Calculated properties

[r²SCAN+rVV10] atomic O adsorbed on GaAs(100)-(2×2), ending in As dimers with one H each, adsorbate loading of 0.78 per nm² (remark: at best metastable, as a reacted form is lower in r2SCAN+rVV10; a bond of the surface opens): net Bader charge on the adsorbate = -1.24 e, vacuum level shift on adsorption = 0.02 eV, magnitude of the adsorbate's Hirshfeld spin moment = 0.00 μB
[HISS] Si dangling bond (backed by three Si) with added NH2 near the interface of HfO2 on Si(001), interface 1 (HfO2 on the upper Si(001) face), 0.6 Å into the Si (remark: one site in one model; shallow levels aren't counted; a lower structure may be missing; the passivant also bonds to other atoms): stable charge across the gap of Si = 0.00 e
[PBEsol on HSE06 geometries] MgO, point defect C_{O}, charge +3, spin 1/2, about Cs symmetry, nucleus: Mg with 5 O at 1.88 to 2.32 Å and 1 C at 1.97 Å, 1.97 Å from the atom with the most spin (remark: this charge is never the stable one; the isotropic part lacks core polarization): isotropic ²⁵Mg hyperfine coupling a = -28.1 MHz, axial ²⁵Mg hyperfine coupling b (A∥ = a + 2b) = -3.09 MHz
[r²SCAN ΔSCF] a-InGaZnO4 (cooling rate 3 K/ps), O atom (of a hydroxyl; neighbours Ga at 1.90 Å (which has 4 O), Ga at 2.03 Å (5 O); H at 0.978 Å; 0.98 Å from the defect) at interstitial H (charge +1; as a hydroxyl; nearest metals Ga at 2.3 Å, Ga at 2.4 Å, In at 2.6 Å, Ga at 3.0 Å and Ga at 3.0 Å) (remark: a learned potential made the glass; without the cell's charged background, about 0.2 eV higher per unit of positive charge): core-level O 1s binding-energy shift (relative to its element's mean in the defect-free film) = 1.34 eV
[PBE0-D3(BJ)//ωB97X-D3(BJ)] fragmentation of a free BiS molecule into Bi⁺ + S⁻ by inelastic electron scattering (remark: not checked against measurements; an atom's spin-orbit lowering may be too small): thermochemical threshold energy at 0 K = 8.65 eV
[harmonic transition-state theory on RPBE//rev-vdW-DF2] reaction TaHCp2* → TaCp2* + H* on Si-terminated TaSi2(10-12) (remark: the barrier may be too low, as DFT didn't follow the whole path; the barrier may be far too high, as the path may not begin at the reactant's lowest pose): log10 of the forward rate constant in s⁻¹ (200 °C) = -0.8, log10 of the forward rate constant in s⁻¹ (300 °C) = 1.6, log10 of the forward rate constant in s⁻¹ (400 °C) = 3.2, log10 of the backward rate constant in s⁻¹ (300 °C, per site at unit coverages) = 3.5
[r²SCAN] Re diffusion in fcc Ir (bulk) (remark: this method missed its lab check; not relaxed in its magnetic state): migration barrier of the pair of substitutional Re and a vacancy on Ir sites = 3.38 eV
[r²SCAN] Al3Sc (Pm-3m), free-standing 1.18 nm thick (111) film, 5 atomic layers, with 3.5 Cl atoms/nm² adsorbed in an ordered layer on the top face: relaxed interlayer spacing (layers 1 and 2 from the top) = 2.382 Å, relaxed interlayer spacing (layers 2 and 3 from the top) = 2.377 Å, relaxed interlayer spacing (layers 3 and 4 from the top) = 2.387 Å
[r²SCAN+rVV10] clean RuAl(110), surface Al atom (bonded to 6 Ru and 3 Al, and to Cl of the adsorbate; level with the adsorbate-free surface's top heavy atom; one of 2 alike) beside reacted WCl5 (split into Cl3W (on Al and Ru) and 2 × Cl (on Al and Ru)), coverage = 1.00/nm2 (remark: other products may be lower): shortest bond length Al-Ru = 2.52 Å, longest bond length Al-Ru = 2.70 Å, shortest bond length Al-Al = 2.88 Å, longest bond length Al-Al = 3.00 Å, bond length Al-Cl (to the adsorbate) = 2.44 Å
[r²SCAN+rVV10] bare (0001) facet of β-phase Si3N4, band of the antisymmetric C-H stretch of CH3 bonded to C (6 modes per cell) at the reacting site after the step Hf(NEtMe)4 → Hf(NEtMe)3* + NEtMe*, simulation cell of 1.5 nm² (remark: the product may have lower forms): mean length of the stretching bonds = 1.093 Å, Cartesian force constant between the bond's two atoms (along the bond) = 29.9 eV/Å²
[r²SCAN+SOC] beta-MgPd3 (Pm-3m) (remark: not checked against measurements): squared Drude plasma energy = 34.1 eV²
[ωB97M-V//r²SCAN+rVV10 with a CCSD(T) cluster correction] Si(111) capped by a monolayer of H, one on each topmost Si, etch step (*Si)GeH2(OH) + HF(g) → *SiH + GeH2F(OH)(g) (HF breaking the last Ge-Si back bond), cell area 1.15 nm² (remark: not checked against measurements): adsorption energy before reaction (negative if bound) = -0.49 eV, reaction energy (from the separated reactants to the separated products) = -0.21 eV, reaction energy (from the separated reactants to the adsorbed products, before desorption) = -0.43 eV, desorption energy of the gaseous product = 0.22 eV
[optB88-vdW//rev-vdW-DF2] the reaction Co(iPr-amd)2* + H* → Co(iPr-amd)* + HiPr-amd* on Al/Co-terminated CoAl(110), HiPr-amd: N,N'-diisopropylacetamidine, iPr-amd: N,N'-diisopropylacetamidinate (remark: the same calculation in rev-vdW-DF2 missed its lab check; the program warned about an electronic state): activation barrier from the separately adsorbed reactants = 2.36 eV
[r²SCAN+rVV10] ClF3 adsorbed on fluorinated rutile TiO2(110), with 5.2 terminal F and 5.2 bridging F per nm², coverage 0.87 per nm², intact (remark: not checked against measurements; depends on the slab's thickness; the surface is metastable, as it has a lower form): adsorption energy (negative if bound) = -0.32 eV
[r²SCAN+rVV10] isolated ZnO(11-20) slab of 10 cation planes built from the P6_3mc wurtzite phase, 29 Å² surface cell with 1 O chemisorbed on each side of the slab in a peroxide configuration (remark: not checked against measurements): mean bond length in cation layer 1 (counted from the surface, mean of both faces) = 1.933 Å, mean bond length in cation layer 2 (counted from the surface, mean of both faces) = 1.961 Å, mean bond length in cation layer 3 (counted from the surface, mean of both faces) = 1.965 Å, mean bond length in cation layer 4 (counted from the surface, mean of both faces) = 1.969 Å, mean bond length in cation layer 5 (counted from the surface, mean of both faces) = 1.968 Å
[DD-RSH-CAM] cubic CeO2, point defect Cl_{O} (remark: this charge state isn't settled): distance from the Cl atom to its nearest neighbour, Ce (charge +1) = 2.64 Å, displacement of the Cl atom from the lattice site (charge +1) = 0.00 Å, distance from the Cl atom to its nearest neighbour, Ce (charge 0) = 2.62 Å, displacement of the Cl atom from the lattice site (charge 0) = 0.08 Å
[r²SCAN on r²SCAN+rVV10 geometries] SiO2(101) (α-cristobalite, OSiMe3: 2.4 nm⁻², OH: 2.4 nm⁻²), surface C atom (bonded to 3 H, and to C of the adsorbate; 1.1 Å below the adsorbate-free surface's top heavy atom) beside reacted acetylacetone (enol) (turned into C6H11O2 (with CH3 from the slab, on Si)), coverage = 0.61/nm2 (remark: one of several forms of this termination; other products may be lower): Bader charge of C (ground state) = -0.04 e, Bader charge of C (with the core hole, counting its charge) = -1.09 e
[r²SCAN] Al, He interstitial migration, path: the lowest for long-range travel (remark: a rival form or path lies close; the same calculation in PBEsol missed its lab check): migration volume (positive if pressure raises the barrier) = 2.1 Å³, slope of the migration barrier with tensile biaxial strain in the (111) plane (minimum over orientations) = -67 meV/%, slope of the migration barrier with tensile biaxial strain in the (111) plane (maximum over orientations) = 4 meV/%, slope of the migration barrier with tensile strain under uniaxial stress along [100] = -4 meV/%
[transition-state theory on rev-vdW-DF2//r²SCAN+rVV10] clean tungsten (110) surface, reaction [C5H4N]* + Hf(NEtMe)4 → NEtMe* + [C5H4N]Hf(NEtMe)3* (Hf(NEtMe)4 = tetrakis(ethylmethylamido)hafnium) at a full inhibitor layer of pyridine (bound by pyridine → C5H4N* + ½ H2; 4.7 per nm²), less one molecule per cell,, at a gas pressure of 10 Pa, in a 1.48 nm² simulation cell (remark: not checked against measurements; from a constrained structure, not a true saddle; the product can fall back, so it assumes a further step that takes 1 s; with estimated vibrations): log10 of the net rate per site in s⁻¹, ignoring competing reactions (150 °C) = -32.4, log10 of the net rate per site in s⁻¹, ignoring competing reactions (250 °C) = -30.2, log10 of the net rate per site in s⁻¹, ignoring competing reactions (350 °C) = -28.6
[DD-PBE0 on r²SCAN+rVV10 geometries] TiO2 in the rutile structure with Sc on 2 of the Ti sites and 1 O site left vacant in 8 formula units, (110) layer lattice-matched by strain to SnO2, lowest in energy of the arrangements tried, Cm space group (remark: not checked against measurements; for one orientation of the dopants): computed band gap = 3.7 eV
[HSE] hexagonal Laves phase ScOs2, structure optimized with r2SCAN: product ρλ of resistivity and mean free path (constant mean free path, along a) = 19.5 ×10⁻¹⁶ Ω m², product ρλ of resistivity and mean free path (constant mean free path, along c) = 6.43 ×10⁻¹⁶ Ω m², product ρλ of resistivity and mean free path (constant mean free path, from the conductivity's mean over directions) = 11.6 ×10⁻¹⁶ Ω m²
[HSE06 on r²SCAN geometries] an extra Ga atom in hydrogenated amorphous carbon (a-C:H) with 36% H, charge 0, mean over cells' lowest sites (remark: not checked against measurements; the glass is a bond-switching model; charge or spin leaves the guest in some cells; the glass settled further in some cells): solution energy (against a free Ga atom) = -0.53 eV
[GGA-PBEsol] hydroxylated α-Al2O3(0001), with 15.3 bridging OH per nm², band of the torsion of OH bonded to Mo (mixed with the bend of OH bonded to two Al; one mode per cell) at the reacting site after the step O-MoF5* + H2O → O-MoF4(OH)* + HF (earlier: MoF6 binds at O-H and loses F as HF), 1.4 nm² cell (remark: not checked against measurements; the product may have lower forms; less sure, as it couples to atoms that were held; rough, from few k-points): infrared intensity (per cell, summed over both in-plane directions) = 64 km/mol
[LAK with a full core hole on r²SCAN geometries] amorphous In-Ga oxide (In:Ga = 3:1), O atom (of a hydroxyl; neighbours In at 2.23 Å (which has 6 O), In at 2.25 Å (6 O), In at 2.36 Å (6 O); H at 0.989 Å; 0.99 Å from the defect) at interstitial H (charge +1; as a hydroxyl; nearest metals In at 2.6 Å, In at 2.7 Å, In at 2.8 Å, In at 2.9 Å and In at 3.0 Å), 1 eV broadening, energy scale calibrated to ZnO's measured peak (remark: such values missed their lab check; a learned potential made the glass; includes a lasting rearrangement of the glass): onset of the O K-edge absorption (where the cross-section reaches 0.25 Mb) = 533.16 eV, centroid of the O K-edge absorption (over 528 to 548 eV) = 539.34 eV, peak energy of the O K-edge absorption (the only peak) = 538.9 eV